Calculated properties

## Cu2 Ge1 K2 S4 in P2/c, monoclinic
DFT-HSE06 results
ε$_{∞}$: 4.75
index of refraction: 2.18
birefringence Δn: 0.305
below-bandgap Fresnel reflectance: 0.137
electronic polarizability: 25.7 Å³ per formula unit

## Hf1 O12 P3 Ta1 in R3c, rhombohedral
DFT-r2SCAN results
powder SHG coefficient: 0.79 pm/V
max. d$_{SHG}$ (all polarizations parallel): 1.32 pm/V
Miller coefficient: 0.111 pm/V

## Mg1 N1 O1 Sc1 in P4/mmm, tetragonal
DFT-r2SCAN results
averaged LO-phonon energy E$_{LO}$: 85 meV

## Cs2LiPO4 in Cmc21, electrons
HSE06+SOC results
Seebeck coefficient at 600 K and a carrier concentration of 1e+18 cm⁻³: -478 μV K⁻¹
Seebeck coefficient at 600 K and a carrier concentration of 1e+19 cm⁻³: -283 μV K⁻¹
Seebeck coefficient at 600 K and a carrier concentration of 1e+20 cm⁻³: -112 μV K⁻¹

## PdP2 in Pa-3
DFT-r2SCAN results
phonon free energy at 50 K: 53 meV/atom
phonon free energy at 100 K: 52 meV/atom
phonon free energy at 200 K: 43 meV/atom
phonon free energy at 298 K: 25 meV/atom
phonon free energy at 600 K: -68 meV/atom
phonon free energy at 1000 K: -249 meV/atom

## In2 Te4 Zn1 in P$\bar{4}$2m, tetragonal, holes
r2SCAN+SOC results
remark: The undoped crystal's own electrons and holes change the coefficient by 10 μV/K or more up to 10¹⁸ per cm³ at 900 K, and the second set's often at heavier doping and lower temperature too. Those values hang on the gap, and on giving electrons and holes the same relaxation time. r2SCAN usually makes a gap too narrow. HSE06 gives these bands a gap of 1.23 eV
(S²σ/τ)_max at T = 300 K subject to abs(S) ≥ 100 μV/K: 5.3 ×10¹⁰ W/(m K² s)
(S²σ/τ)_max at T = 600 K subject to abs(S) ≥ 100 μV/K: 21 ×10¹⁰ W/(m K² s)

## Ca1 Ga2 O4 in Pna2$_{1}$, orthorhombic
DFT-r2SCAN results
effective e$_{33}$ along the optimum direction: 0.75 C m⁻²
maximum longitudinal piezoelectric strain coefficient: 5.4 pC/N
maximum shear piezoelectric charge constant: 10.6 pC/N
magnitude of the hydrostatic piezoelectric coefficient d$_{h}$: 4.0 pC/N
effective g$_{33}$ along the optimum direction: 51.7 mV m/N
maximum piezoelectric coupling k² for the thickness mode: 3.2 %

## Ce1 N2 Sr1 in R$\bar{3}$m, rhombohedral
DFT-r2SCAN results
average phonon frequency of the Sr atoms: 135 cm-1
average phonon frequency of the Ce atoms: 148 cm-1
average phonon frequency of the N atoms: 314 cm-1

## Lu1 O3 Ti1 in Pnma, orthorhombic, 300 K
r2SCAN+U results
single-grain lattice thermal conductivity κ$_{l}$ (a axis, 100 nm grain): 3.2 W/mK
intragranular κ$_{lat}$ along the b axis (grain size 100 nm): 3.3 W/mK
lattice thermal conductivity along the c axis within a single 100 nm grain: 3.0 W/mK

## W3Te2Se4 in P-6m2
r2SCAN+SOC results
remark: The undoped crystal's own electrons and holes change the coefficient by 10 μV/K or more up to 10¹⁸ per cm³ at 600 K and up to 10¹⁹ at 900 K, and the second set's often at heavier doping and lower temperature too. Those values, of which some even have their sign reversed, hang on the gap, and on giving electrons and holes the same relaxation time. r2SCAN usually makes a gap too narrow. HSE06 gives these bands a gap of 0.77 eV
thermoelectric power of the undoped crystal parallel to the a axis at 300 K: -233 μV K⁻¹
thermoelectric power of the undoped crystal parallel to the a axis at 600 K: -209 μV K⁻¹
thermoelectric power of the undoped crystal parallel to the a axis at 900 K: -207 μV K⁻¹

## Cu4 La4 O4 S3 Se1 in P4mm, tetragonal
DFT-r2SCAN results
highest lattice vibrational frequency: 555 cm-1
highest zone-centre LO frequency: 555 cm-1
DOS-weighted average phonon frequency ω$_{av}$: 202 cm-1
Debye temperature Θ$_{D}$ based on the mean phonon frequency ⟨ω⟩: 387 K
largest gap in the vibrational density of states (VDOS): 8 cm-1
ZPE: 37.5 meV/atom

## Ruddlesden-Popper Rb$_{3}$Cd$_{2}$Cl$_{7}$, holes
HSE06+SOC results
Seebeck coefficient at 600 K and a carrier concentration of 1e+18 cm⁻³: 760 μV K⁻¹
Seebeck coefficient at 600 K and a carrier concentration of 1e+19 cm⁻³: 562 μV K⁻¹
Seebeck coefficient at 600 K and a carrier concentration of 1e+20 cm⁻³: 362 μV K⁻¹
Seebeck coefficient at 600 K and a carrier concentration of 1e+21 cm⁻³: 156 μV K⁻¹